Computed values

Zn2Al3MnS8 (zinc aluminum manganese sulfide) (space group R-3m, rhombohedral) by PET-OMat-S (machine-learned potential) → modulus of rigidity (Hill average) 45.31 GPa, Young's modulus (Voigt–Reuss–Hill average) 114.1 GPa, second-order elastic constant C11 148.9 GPa, second-order elastic constant C12 49.07 GPa, second-order elastic constant C13 40.16 GPa, second-order elastic constant C33 154.6 GPa
Au-Ag-Zn compound Au6Ag2Zn3 (space group C2/m, monoclinic), (001) slab, t_film = 10.3 Å by HSE03 (remark: doubtful: it includes the strain energy of another functional's geometry) → γ_surf 1.16 J/m2
Ti-Nb-Fe compound Ti2NbFe (space group Cmmm, orthorhombic) by DFT (r2SCAN) → B_0 165 GPa
PbSeTeZn (space group P3m1, trigonal) by SOGGA (remark: doubtful: it includes the strain energy of another functional's geometry) → E_form -0.21 eV per atom
HfZr3S8 (space group R-3m) by DFT-LDA → second-order elastic constant C13 12.51 GPa, second-order elastic constant C33 40.53 GPa, second-order elastic constant C44 3.46 GPa, Hill-averaged Poisson ratio 0.296
ordered Ga0.5Al0.5Sb (space group C222, orthorhombic), neutral Ga_{Al} (site 2 of 2), 24-atom host supercell, chemical potentials taken from the elemental phases by DFT (PBEsol) → formation energy 0.00 eV
orthorhombic CaVO3 (space group Pnma) by r2SCAN+SOC → DOS near E_F (about ±0.4 eV) 0.369 states/eV per atom
HfZr2SnO8 (hafnium zirconium tin oxide) (space group P-42m, tetragonal) by hybrid DFT (HSE06) → E_form -3.14 eV per atom